Computed values

Compound  System  Method  Remark  Result
same-plane selenium divacancy in freestanding single-layer GeSe with the puckered structure  -  HSE06 hybrid DFT  such values missed their lab check  (2+/+) CTL above the VBM -0.27 eV; (2+/+) CTL below the CBM 2.18 eV; vacuum-referenced (+2/+1) charge transition level -5.39 eV; (-/2-) CTL above the VBM 1.66 eV; (-/2-) CTL below the CBM 0.25 eV; vacuum-referenced (-1/-2) charge transition level -3.45 eV
C2H4* decomposition to CH2CH* + H* on the Si termination of C49-TiSi2(021) in the a < c < b cell setting  -  optB88-vdW//rev-vdW-DF2  the same calculation in rev-vdW-DF2 missed its lab check  activation energy (Ea) relative to the adsorbed reactant state 0.91 eV; Ea,app (from the gas-phase reactant) -0.22 eV
amorphous SiO2 with 4.1 Si-CH3 per nm²  etch step (*O)3Si(CH3) + HF(g) + H2O(g) → (*O)3SiF + CH4(g) + H2O(g) (HF replacing CH3, with H2O as the proton's relay), site with one Si atom initially bonded to three O (1.62, 1.64, 1.67 Å) and one C (1.85 Å), 1.45 nm² surface cell  r2SCAN+rVV10  not checked against measurements; one patch of a glass that a learned potential made; one site of one small amorphous model  joint adsorption energy of both molecules prior to reaction, with negative values for bound states -1.03 eV
the reaction Co(Me-amd)2* → Co(Me-amd)* + Me-amd* on Al/Co-terminated CoAl(110)  Me-amd: N,N'-dimethylacetamidinate  rev-vdW-DF2  this method missed its lab check; DFT didn't follow the whole path  activation energy (Ea) relative to the adsorbed reactant state 0.42 eV; Ea,app (from the gas-phase reactant) -3.27 eV
N-for-O substitution at the (110)-plane 180° ferroelectric domain wall in o-phase (Pca2_1) HfO2  with the tetragonal pattern reversed and the polar layers in register, charge -1, defect at (0.25, 0.75, 0.25) of the non-polar parent's cell, 3-fold O site, one defect per 73 Å² of wall, wall moving with oxygen crossing the cation plane  r2SCAN on r2SCAN+rVV10 geometries  not checked against measurements; depends on the cell's width  domain-wall motion barrier without the defect, for the same wall area 0.283 eV
amorphous In-Ga-Zn oxide (In:Ga:Zn = 5:1:6)  O atom (of a hydroxyl; neighbours Zn at 2.06 Å (which has 4 O), Zn at 2.11 Å (4 O), In at 2.25 Å (6 O); H at 1.001 Å; 1.0 Å from the defect) at interstitial H (charge +1; as a hydroxyl; nearest metals Zn at 2.4 Å, Zn at 2.5 Å, In at 2.5 Å, Zn at 2.5 Å and Ga at 2.6 Å), 1 eV broadening, energy scale calibrated to ZnO's measured peak  r2SCAN with half a core hole  not checked against measurements; a learned potential made the glass  O K-edge absorption cross section at the 1st of 2 peaks 0.83 Mb; O K-edge XAS peak cross-section (peak 2 of 2) 1.39 Mb
Ge(111), with one H on each top Ge atom  etch step (*Ge)SiI3 + I2(g) → *GeI + SiI4(g) (I2 breaking the last Si-Ge back bond), 1.25 nm² cell  rev-vdW-DF2//r2SCAN+rVV10  r2SCAN+rVV10 missed its lab check on barriers; a lower path may exist  barrier height ΔE‡ above the adsorbed pre-reaction complex 1.42 eV; saddle-point energy relative to the separated-reactant asymptote 0.84 eV; activation energy of the reverse reaction starting from the adsorbed products 2.40 eV; overall activation energy (maximum energy rise from any state to any later state, desorption included) 1.42 eV
adsorbed Ir(CH3C(O)CC(CH3)O) on Ir(211)  -  rev-vdW-DF2  this method missed its lab check  formation energy taking Ir(s), CH4(g), H2O(g) and H2(g) as the reference states 4.28 eV
Al(CH3)2I/Cu(111)  -  optB88-vdW//rev-vdW-DF2  the same calculation in rev-vdW-DF2 missed its lab check  surface binding energy of the adsorbate, Eb (negative if bound) -1.67 eV; formation energy taking Al(s), CH4(g), HI(g) and H2(g) as the reference states -1.60 eV
amorphous Ga2O3  Ga atom (bonded to 5 O; 3.42 Å from the defect) at an O vacancy holding one H (charge +1; as H on metal; the missing O was bonded to 3 Ga; nearest metals Ga at 1.7 Å, Ga at 1.9 Å, Ga at 2.1 Å, Ga at 3.3 Å and Ga at 3.4 Å)  r2SCAN meta-GGA  such values missed their lab check; a learned potential made the glass  ⁷¹Ga quadrupolar coupling constant C_Q -12.8 MHz; asymmetry parameter η of the electric field gradient tensor 0.86
(Ga, V)-codoped t-Hf0.5Zr0.5O2 (P42/nmc) with dopants on 9.38% and 9.38% of cation sites, respectively  fully relaxed, single Hf13Zr13Ga3V3O64 SQS  r2SCAN+rVV10  not checked against measurements; the tetragonal cell is distorted, and is tetragonal only on average  minimum pseudocubic lattice parameter 5.021 Å; bpc (apc ≤ bpc ≤ cpc) 5.042 Å; maximum pseudocubic lattice parameter 5.261 Å
SrHfO3 (perovskite, 8 f.u.) with N-for-O substitution (×2) and O vacancy (×1)  most stable of the configurations tested, unstressed, P1 space group  r2SCAN+rVV10  not checked against measurements  effective coordination number (ECoN) of Hf 5.7; maximum hafnium offset with respect to its site in the ideal structure 0.15 Å; maximum oxygen offset with respect to its site in the ideal structure 0.55 Å; maximum nitrogen offset with respect to its site in the ideal structure 0.44 Å